Computed values

SnS (Pmn21)
functional: rev-vdW-DF2
frequency of the highest optical mode at Γ in the computed cell: 100.7 cm^-1

MgMnSe2 (P-4m2), at 1 GPa
functional: DFT-PBE
frequency of the highest optical mode at Γ in the computed cell: 286.7 cm^-1
highest spin magnetic moment among all atomic sites: 4.040 Bohr magnetons